Simulation summary

Al diffusion along the Σ5 (001) twist grain boundary in bcc Mo; PBEsol (remark: the same calculation in r2SCAN missed its lab check); migration barrier of the pair of substitutional Al and a vacancy on Mo sites (along [310]) 1.19 eV; migration barrier of the pair of substitutional Al and a vacancy on Mo sites (along [-130]) 1.19 eV; migration barrier of the Al interstitial or interstitialcy (along [310]) 1.62 eV; migration barrier of the Al interstitial or interstitialcy (along [-130]) 1.62 eV
amorphous oxide of In and Zn in the atomic ratio 1:5, interstitial H (charge 0; as H on metal; nearest metals Zn at 1.8 Å, In at 2.0 Å, Zn at 2.8 Å, Zn at 2.9 Å and Zn at 3.0 Å); HSE06 (remark: not checked against measurements; a learned potential made the glass; the structure isn't a minimum in HSE06); energy relative to the mean of the two neighbouring charge states (positive if this form is never stable, counting only the hydride at -1) 1.98 eV
initially bare TiN(100), after adsorbing 8.4 I per nm², reaction 1/2 I2(g) → I(surface), 0.71 nm² cell; rev-vdW-DF2//r2SCAN+rVV10 (remark: not checked against measurements); mean reaction energy (from zero up to this coverage) -1.20 eV; mean reaction energy (from 5.6 per nm² up to this coverage) -0.45 eV
reactant complex of the gas-phase protolysis SiCl(CH3)2(N(CH3)2) + HCl → SiCl2(CH3)(N(CH3)2) + CH4, spin-zero state; ωB97X-D3(BJ); Si-C distance (bond that the reaction breaks) 1.85 Å; Si-C Mayer bond order (bond that the reaction breaks) 1.19; H-Cl distance (bond that the reaction breaks) 1.39 Å; H-Cl Mayer bond order (bond that the reaction breaks) 0.80; Si-Cl distance (bond that the reaction forms) 3.73 Å; Si-Cl Mayer bond order (bond that the reaction forms) 0.04
reconstructed m-HfO2(001) (initially bare) with 8.5 O→S substitutions per nm², recoil ejection of HfS4 from the surface, outward-normal kick to the whole HfS4 group incl. shared ligands, 2 Hf-O and 7 S-Hf bonds to the surface, Hf 1.38 Å below the highest atom, 1.06 nm² cell, 0 K; HSE06 on r2SCAN geometries (remark: not checked against measurements); frozen-atom removal energy (to take neutral HfS4 far away with every atom frozen) 20.37 eV
unsupported 10-cation-layer (111) slab cleaved from ferroelectric o-ZrO2 (Pca21), without surface passivation, polar axis along [001]; LDA on r2SCAN+rVV10 geometries (remark: not checked against measurements; it may have no barrier to the lower form; only metastable); vacuum level at the polarization's positive face minus that at its negative face -3.02 eV
hexagonal La2O3 (space group P-3m1), Si on La's site next to interstitial O, charge 0, spin 1/2, about C1 symmetry, nucleus: La with 8 O at 2.40 to 2.80 Å, 2.79 Å from the atom with the most spin, mean of 2 alike; PBEsol on HSE06 geometries (remark: this charge is never the stable one); net spin on the atom (in its Voronoi cell) -0.006 electrons
a-Ga2O3, reaction Ga-O + H2 → Ga-H + H-O of one molecule with one Ga-O bond, representative scissile bond of 1.87 Å, attacked Ga center 4-fold coordinated by O, departing O 3-fold by Ga, angled 111° and 121° from that bond; PBE0-D3(BJ) on r2SCAN+rVV10 geometries (remark: barely checked against measurements; a learned potential made the glass; other bonds change too; probably about 0.2 eV too low, to judge by coupled cluster on molecules; the search is unsure in glasses with a metal; reducing the cations instead may be far more favourable); transition-state energy (relative to the free gas and the empty glass) 2.27 eV; activation barrier (from the molecule's lowest state beside the bond) 1.30 eV
reaction Al(iPr-amd)* → Al* + iPr-amd* on Al-terminated NiAl(100), iPr-amd: N,N'-diisopropylacetamidinate; RPBE//rev-vdW-DF2 (remark: this method puts whole depositions too far uphill); reaction energy (each species adsorbed separately) -1.21 eV
amorphous Ga-Zn oxide (Ga:Zn = 2:1), Ga atom (with a share of the trapped electrons; neighbours O at 1.86, 1.95 and 2.01 Å; nearest metal Zn at 2.42 Å; 1.7 Å from the defect) at an O vacancy with one H 2.3 Å away (charge -1; as H on metal; the missing O was bonded to 2 Ga and 1 Zn; the metals nearest to the vacant site are Zn at 1.2 Å, Ga at 1.7 Å, Ga at 2.5 Å, Ga at 3.0 Å and Ga at 3.1 Å); LAK on r2SCAN geometries (remark: such values missed their lab check; a learned potential made the glass; metals trap two of the electrons); quadrupole coupling C_Q of ⁷¹Ga -34.2 MHz; field-gradient asymmetry η 0.29
oxygen vacancy near the a-SiO2/β-Ga2O3(-201) interface, 0.4 Å into the amorphous SiO2 from interface 1, total charge 0, reaction: the O vacancy + H2 → 2 H on its cations; HSE06 (remark: one path at one site in one model; not checked against measurements); energy of the initial state relative to the neutral site alone and H2 in the gas 0.42 eV; energy of the transition state relative to the neutral site alone and H2 in the gas 0.76 eV; energy of the final state relative to the neutral site alone and H2 in the gas -2.19 eV
Cl diffusion along the coincidence interface of Cu(111) with Ta-terminated trigonal Ta2N(0001), matched at 13:9 surface cells, rotated by 13.9°, Ta2N strained by -1.2% and -1.2%; PBEsol (remark: the same calculation in r2SCAN missed its lab check; an idealized interface); activation energy including any defect formation (along [-101]) 1.86 eV; activation energy including any defect formation (along [1-21]) 1.86 eV; activation energy in the easiest direction minus the bulk's 0.26 eV; activation energy in the easiest direction minus the bulk's, plus the segregation energy -0.59 eV
aqueous-phase hydrolysis of the In-N linkage by water in the In(OH)2(H2O)-NHIn(OH)2(H2O) cluster representing InN, pure-water hydrolysis, 3 explicit water molecules added; ωB97M-V/SMD//B3LYP-D4 (remark: this method missed its lab check; includes the metal's uptake of water; the metal may hold too few waters; forms with a further bridge, which can be much lower, were left out); Gibbs energy of the reactant complex relative to the separated reactants (25 °C) -35.4 kJ/mol; Gibbs energy of the transition state relative to the separated reactants (In-N breaks and H transfer, 25 °C) 20.9 kJ/mol; Gibbs energy of the product complex relative to the separated reactants (25 °C) -43.1 kJ/mol
wurtzite-type AlN with indium substituted on 8.33% and gadolinium on 8.33% of the cation sites, zero stress, one Al40In4Gd4N48 special quasirandom structure (SQS), single-domain; HSE06 (remark: the same calculation in r2SCAN+rVV10 missed its lab check); piezoelectric constant d33 6.4 pm/V; piezoelectric constant d31 -2.8 pm/V; piezoelectric constant d15 -3.8 pm/V; piezoelectric constant d33,f of a clamped film (along c) 4.55 pm/V
Al7BN8 (space group Cm), Pd-for-B substitution, chemically ordered alloy; G0W0@r2SCAN + r2SCAN relaxation energies (remark: less sure for a partly filled d or f shell; the host's gap may be too narrow; not converged with the cell's size; not checked against measurements); transition level above valence band (-2/-3) 4.45 eV
layered hexagonal phase of AlN containing indium at 4.17% and gadolinium at 4.17% of the cation sites, constrained to stay flat, zero external stress, random alloy modelled by one Al44In2Gd2N48 SQS; LDA (remark: not checked against measurements); lattice constant a 3.324 Å; lattice constant c 4.207 Å